Fe(In)⁰ in InFe3 (P63/mmc, No. 194) (in the indium-rich limit, using a cell of 24 atoms) was studied in PET-OMat-S (machine-learned potential), where its E_form equals 0.83 eV.